Simulation summary

HSE06 predicts that Fe9Co2Pt in P4/mmm has a density of states within about 0.4 eV of the Fermi level of 0.298 states/eV per atom, a spin polarisation near the Fermi level of -34.56 % and a largest spin moment on one atom of 3.179 μB.
BEEF-vdW predicts that As substituting for Ge in Ru4GeSi3 in P4/mmm (1 in 4) has a density of states within about 0.4 eV of the Fermi level of 0.227 states/eV per atom.
PBEsol predicts that neutral hydrogen in an interstitial position (H_i) in La3Y5S8 in R-3m (32 atoms per supercell) has a density of states within about 0.4 eV of the Fermi level of 0.456 states/eV per atom.
r2SCAN-L predicts that ordered Hf4.5Ti0.5N2 in P-1 (intermediate pair) has a density of states within about 0.4 eV of the Fermi level of 0.561 states/eV per atom.
N12 gives an iridium substitutional on ruthenium (IrRu) (next to 4 Al, 6 Ru and 4 Ta) in TaRu5Al4 in P4/mmm (substituted fraction x = 1/20) a density of states within about 0.4 eV of the Fermi level of 0.565 states/eV per atom.
HSE06 gives FeCo3Ni2 in P-1 a density of states within about 0.4 eV of the Fermi level of 0.284 states/eV per atom, a spin polarisation near the Fermi level of -29.40 % and a largest spin moment on one atom of 3.353 μB.
r2SCAN gives Y6RuIn2 in P31m a density of states within about 0.4 eV of the Fermi level of 1.119 states/eV per atom.
r2SCAN predicts that Ba2UCoO6 in Fm-3m (remark: doubtful) has a density of states within about 0.4 eV of the Fermi level of 0.454 states/eV per atom and a spin polarisation near the Fermi level of -77.56 %.